DFT results

Within r2SCAN on a learned potential's paths, interstitial B (B<sub>i</sub>) diffusion in B<sub>2</sub>BaRh<sub>2</sub> [No. 139] (path: the easiest that leads in all three directions) is found to have a 3D migration barrier of 2.52 eV.
Within r2SCAN on a learned potential's paths, migration of the O vacancy in La<sub>3</sub>O<sub>6</sub>Y [No. 148] (ion charge: -2, path: the easiest that leads in all three directions) is found to have a 3D migration barrier of 0.76 eV.